{"formula": "Co3Ir", "sg": "Imm2, #44", "xc": "DFT (PBEsol)", "λtr (minority spin)": 0.53}